Simulation summary

Formula & Symmetry & System & Method & Remark & Result \\
\hline
Ga4BNP4 & R3m & - & HISS & - & volume per atom 16.4 Å^3/atom \\
PbSr4O5 & I4 & - & PBEsol & - & B0 90 GPa \\
MoZr2S6 & C2/m & - & optB88-vdW & doubtful: it includes the strain energy of another functional's geometry & formation energy per atom -1.36 eV atom⁻¹ \\
MgNa2SiSe4 & I-42m & - & PBEsol & - & formation energy per atom -0.94 eV atom⁻¹ \\
OsTaLiSi & F-43m & - & WC & - & elastic stiffness constant C44 142.0 GPa; Poisson's ratio (Voigt–Reuss–Hill average) 0.295; polycrystalline longitudinal elastic wave velocity vl 5.304 km s⁻¹; polycrystalline transverse sound velocity 2.858 km s⁻¹; ΘD (elastic) 396.5 K \\
Zn2MgSeTe2 & P3m1 & - & MS-PBEl & - & average electron effective mass 0.13 m0 \\
Ga2Co & P4/mmm & -2% equibiaxial strain in (110) & rMGGAC & - & density of states within about 0.2 eV of the Fermi energy 0.513 states/eV per atom; mean carrier speed at the Fermi energy 5.498 10⁵ m/s \\
MgAl2SnO6 & R3 & - & PBEsol & - & elastic stiffness constant C13 97.75 GPa; elastic stiffness constant C33 315.7 GPa; elastic stiffness constant C44 102.3 GPa; Poisson's ratio (Voigt–Reuss–Hill average) 0.259; polycrystalline longitudinal elastic wave velocity vl 8.249 km s⁻¹; polycrystalline transverse sound velocity 4.707 km s⁻¹ \\
B5N3As2 & Imm2 & in the unit cell of B5N3P2 & PBEsol & - & density of states within about 0.2 eV of the Fermi energy 0.040 states/eV per atom \\
BeZn2CdSe4 & P-42m & - & PBEsol+U & - & hole effective mass mh* harmonically averaged over directions 0.272 m0 \\
Al2NiCo & P4/mmm & - & PBEsol & - & density of states within about 0.2 eV of the Fermi energy 0.611 states/eV per atom; mean carrier speed at the Fermi energy 4.029 10⁵ m/s; spin polarisation in the vicinity of the Fermi level -1.81 %; highest spin magnetic moment among all atomic sites 0.369 Bohr magnetons \\
BiCaBS4 & C2/m & - & r2SCAN & - & volume per atom 24.0 Å^3/atom \\
ordered ZnS0.5Se0.5 & I-42d & - & r2SCAN & - & total (electronic + ionic) dielectric constant 9.0 \\
Al3GaN3P & Cm & -3% equibiaxial strain in (010) & HSE06 & - & volume per atom 12.3 Å^3/atom \\
LaYTl2S4 & P2/m & +2.4% biaxial strain in the (001) plane, other dimensions held & MS1 & - & theoretical smallest direct gap 2.472 eV \\
Y3Zr3Sb5As & Cm & - & PET-MAD-S 1.6 (machine-learned potential) & - & volume per atom 26.2 Å^3/atom \\